First-principles data

non-crystalline Cu65Al35, melt-quenched, static structure / PBEsol + Kubo-Greenwood (remark: the same calculation in r2SCAN missed its lab check on glasses; one sample is partly crystalline; a learned potential made the glass) / residual resistivity 71.0 μΩ cm
zirconium nitride (space group Fm-3m, no. 225), randomly distributed Zr vacancies, 24% of Zr sites, equivalent to 12.0 per 100 total lattice sites, no thermal vibrations, isotropic average / r2SCAN + Kubo-Greenwood on PBEsol geometries (remark: not checked against measurements; over 15% unsure, as the sampled cells differ; the cells have too few levels near the Fermi level for a sure extrapolation; the true value may be far higher, owing to localization; it may even be an insulator) / residual resistivity 1680 μΩ cm / residual resistivity per defect concentration 140 μΩ cm per % of sites
amorphous Mo54Si36O10, melt-quenched, atoms at rest / LDA + Kubo-Greenwood on PBEsol geometries (remark: the same calculation in r2SCAN missed its lab check on glasses; a learned potential made the glass) / residual resistivity 187 μΩ cm
PtSi (space group Pnma), randomly placed Pt vacancies, 12.0 per 100 lattice sites, or 24% of the Pt sites, atoms at rest, averaged over directions / LDA + Kubo-Greenwood on PBEsol geometries (remark: not checked against measurements; the perfect host distorts too; part may come from the host's own distortion; a cell changed shape, which a film might not allow) / residual resistivity 196 μΩ cm / residual resistivity per defect concentration 16 μΩ cm per % of sites